Calculated properties

Formula & Space group & Method & Remark & Result \\
\hline
Hf-Ag-Zn-In compound HfAgZnIn & No. 99 & HSE06 & - & atomic volume 18.9 Å³/atom \\
ordered Mg$_{0.75}$Cd$_{0.25}$O & No. 65 & SG4 & doubtful & reciprocal of the direction-averaged inverse hole effective mass 1.360 m0 \\